ZrO<sub>2</sub> with the monoclinic P21/c structure, Mn acceptors on 3.12% of the cation sublattice, O-site vacancies (1.56%) providing charge compensation, zero stress, one Zr<sub>31</sub>MnO<sub>63</sub> special quasirandom structure (SQS) by GGA-PBEsol (remark: not checked against measurements) -> mean optical dielectric constant 5.31
tetragonal (P42/nmc) Hf0.5Zr0.5O2 with Al on 6.25% of the cation sites and compensating vacancies on 1.56% of the O sites, clamped to the polar phase's (001) plane at -2% biaxial strain, in its own lowest orientation, one quasi-random Hf15Zr15Al2O63 cell by LDA (remark: not checked against measurements) -> mean optical dielectric constant 5.29
Hf<sub>0.5</sub>Zr<sub>0.5</sub>O<sub>2</sub> with the monoclinic P21/c structure, Eu acceptors on 6.25% of the cation sublattice, O-site vacancies (1.56%) providing charge compensation, zero stress, one Hf<sub>15</sub>Zr<sub>15</sub>Eu<sub>2</sub>O<sub>63</sub> special quasirandom structure (SQS) by r²SCAN+rVV10 (remark: not checked against measurements) -> mean optical dielectric constant 4.68
tetragonal (P42/nmc) Hf0.5Zr0.5O2 with Pb on 6.25% of the cation sites and compensating vacancies on 3.12% of the O sites, stress-free, one quasi-random Hf15Zr15Pb2O62 cell by LDA (remark: not checked against measurements; the tetragonal cell is distorted, and is tetragonal only on average) -> mean optical dielectric constant 5.43
monoclinic (P21/c) ZrO<sub>2</sub> with Al on 6.25% and Ce on 3.12% of cation sites and compensating vacancies on 1.56% of O sites, zero stress, one Zr<sub>29</sub>Al<sub>2</sub>CeO<sub>63</sub> special quasirandom structure (SQS) by r²SCAN (remark: not checked against measurements) -> mean optical dielectric constant 4.83
polar Pca2₁ phase of ZrO<sub>2</sub> with 3.12 cat.% Ca and compensating vacancies on 1.56% of O sites, zero stress, one Zr<sub>31</sub>CaO<sub>63</sub> special quasirandom structure (SQS) by r²SCAN+rVV10 (remark: not checked against measurements) -> mean optical dielectric constant 4.99
polar orthorhombic (Pca21) Hf0.5Zr0.5O2 with Ba on 6.25% of the cation sites and Ta on 12.5% of the cation sites, stress-free, one quasi-random Hf13Zr13Ta4Ba2O64 cell by r²SCAN+rVV10 (remark: not checked against measurements) -> mean optical dielectric constant 4.99
m-phase HfO<sub>2</sub> with P21/c symmetry, epitaxially strained to the (101) plane of the polar phase at +1% biaxial strain, in its own lowest-energy orientation by r²SCAN+rVV10 (remark: not checked against measurements; the monoclinic phase is strongly distorted) -> mean optical dielectric constant 4.50
polar o-HfO<sub>2</sub> with 6.25% of the cations replaced by Sr, placed by filling adjacent cation planes normal to its b axis in turn, and 3.12% of the O sites vacant for compensation, Hf<sub>30</sub>Sr<sub>2</sub>O<sub>62</sub> supercell, zero stress by LDA (remark: not checked against measurements) -> mean optical dielectric constant 5.04
polar orthorhombic (Pca21) HfO2 with La on 6.25% of the cation sites and Mo on 3.12% of the cation sites, stress-free, one quasi-random Hf29La2MoO64 cell by r²SCAN (remark: not checked against measurements) -> mean optical dielectric constant 4.82
orthorhombic Pca2_1 Hf<sub>0.5</sub>Zr<sub>0.5</sub>O<sub>2</sub> with La and Ce on 12.5% and 6.25% of the cation sites and compensating V_O on 3.12% of the O sites, zero stress, one Hf<sub>13</sub>Zr<sub>13</sub>La<sub>4</sub>Ce<sub>2</sub>O<sub>62</sub> special quasirandom structure (SQS) by r²SCAN+rVV10 (remark: not checked against measurements; the polar phase is strongly distorted) -> mean optical dielectric constant 4.95
tetragonal ZrO<sub>2</sub> in P42/nmc with La at 6.25% of the cation sites, compensating O vacancies at 1.56% and non-compensating O vacancies at 1.56% of the O sites, zero stress, one Zr<sub>30</sub>La<sub>2</sub>O<sub>62</sub> special quasirandom structure (SQS) by r²SCAN+rVV10 (remark: not checked against measurements) -> mean optical dielectric constant 5.24
monoclinic (P21/c) HfO2 with C on 6.25% of the cation sites, stress-free, one quasi-random Hf30C2O64 cell by r²SCAN (remark: not checked against measurements) -> mean optical dielectric constant 4.40
tetragonal (P42/nmc) Hf<sub>0.5</sub>Zr<sub>0.5</sub>O<sub>2</sub> doped with 6.25 at.% Si (cation basis), zero stress, one Hf<sub>15</sub>Zr<sub>15</sub>Si<sub>2</sub>O<sub>64</sub> special quasirandom structure (SQS) by HSE (remark: not checked against measurements; the tetragonal cell is distorted, and is tetragonal only on average; the cell is held, and may deform if free) -> mean optical dielectric constant 4.49
polar Pca2₁ phase of Hf<sub>0.5</sub>Zr<sub>0.5</sub>O<sub>2</sub> with 12.5 cat.% Cr and compensating vacancies on 3.12% of O sites, zero stress, one Hf<sub>14</sub>Zr<sub>14</sub>Cr<sub>4</sub>O<sub>62</sub> special quasirandom structure (SQS) by LDA (remark: not checked against measurements) -> mean optical dielectric constant 5.64
monoclinic (P21/c) HfO<sub>2</sub> with Al on 6.25% and Y on 6.25% of cation sites and compensating vacancies on 3.12% of O sites, zero stress, one Hf<sub>28</sub>Al<sub>2</sub>Y<sub>2</sub>O<sub>62</sub> special quasirandom structure (SQS) by r²SCAN (remark: not checked against measurements) -> mean optical dielectric constant 4.37
monoclinic ZrO<sub>2</sub>, space group P21/c, with Gd on 3.12% and Nb on 3.12% of cation sites, zero stress, one Zr<sub>30</sub>GdNbO<sub>64</sub> special quasirandom structure (SQS) by LDA (remark: not checked against measurements) -> mean optical dielectric constant 5.34
tetragonal (P42/nmc) Hf<sub>0.5</sub>Zr<sub>0.5</sub>O<sub>2</sub> doped with 6.25 at.% Si (cation basis), ε<sub>xx</sub> = ε<sub>yy</sub> = +3% referred to the polar phase's (111) plane, this phase's own lowest-energy orientation, one SQS realization, Hf<sub>15</sub>Zr<sub>15</sub>Si<sub>2</sub>O<sub>64</sub> by r²SCAN+rVV10 (remark: not checked against measurements; the tetragonal cell is distorted, and is tetragonal only on average) -> mean optical dielectric constant 4.75
tetragonal P42/nmc HfO<sub>2</sub> co-doped with Ta on 6.25% of cation sites and N on 3.12% of anion sites, zero stress, one Hf<sub>30</sub>Ta<sub>2</sub>O<sub>62</sub>N<sub>2</sub> special quasirandom structure (SQS) by GGA-PBEsol (remark: not checked against measurements; the tetragonal cell is distorted, and is tetragonal only on average) -> mean optical dielectric constant 5.25
monoclinic (P21/c) Hf<sub>0.5</sub>Zr<sub>0.5</sub>O<sub>2</sub> with La on 3.12% and Gd on 3.12% of cation sites and compensating vacancies on 1.56% of O sites, zero stress, one Hf<sub>15</sub>Zr<sub>15</sub>LaGdO<sub>63</sub> special quasirandom structure (SQS) by HSE (remark: not checked against measurements) -> mean optical dielectric constant 4.35
monoclinic (P21/c) HfO2 with Ni on 6.25% of the cation sites and compensating vacancies on 3.12% of the O sites, stress-free, one quasi-random Hf30Ni2O62 cell by GGA-PBEsol (remark: not checked against measurements) -> mean optical dielectric constant 5.01
monoclinic (P21/c) Hf<sub>0.5</sub>Zr<sub>0.5</sub>O<sub>2</sub> with Al on 6.25% and Ga on 6.25% of cation sites and compensating vacancies on 3.12% of O sites, zero stress, one Hf<sub>14</sub>Zr<sub>14</sub>Al<sub>2</sub>Ga<sub>2</sub>O<sub>62</sub> special quasirandom structure (SQS) by GGA-PBEsol (remark: not checked against measurements) -> mean optical dielectric constant 4.94
charge-compensated Ba-doped tetragonal Hf<sub>0.5</sub>Zr<sub>0.5</sub>O<sub>2</sub> (P42/nmc) with Ba on 3.12% of cation sites and vacancies on 1.56% of O sites, ε<sub>xx</sub> = ε<sub>yy</sub> = 0% referred to the polar phase's (111) plane, this phase's own lowest-energy orientation, one SQS realization, Zr<sub>16</sub>Hf<sub>15</sub>BaO<sub>63</sub> by r²SCAN (remark: not checked against measurements; the tetragonal cell is distorted, and is tetragonal only on average) -> mean optical dielectric constant 4.87
orthorhombic Pca2_1 ZrO<sub>2</sub> with Y and Ge on 6.25% and 3.12% of the cation sites and compensating V_O on 1.56% of the O sites, zero stress, one Zr<sub>29</sub>Y<sub>2</sub>GeO<sub>63</sub> special quasirandom structure (SQS) by r²SCAN (remark: not checked against measurements) -> mean optical dielectric constant 4.91